formula & symmetry & system & theory & remark & equilibrium E_a for Ta-vacancy-assisted diffusion from the ground-state site, Ta-rich [eV] & equilibrium E_a for Ta-vacancy-assisted diffusion from the ground-state site, N-rich [eV] \\
\hline
TaN (tantalum(III) nitride) & P-62m & dissolved Sn, rich limits from the elemental reference phases or the onset of spontaneous vacancy formation, neglecting secondary compound phases & RPBE on r²SCAN geometries & the same calculation in r2SCAN missed its lab check; may not be converged with the cell's size; this route is in doubt & 6.73 & 4.76 \\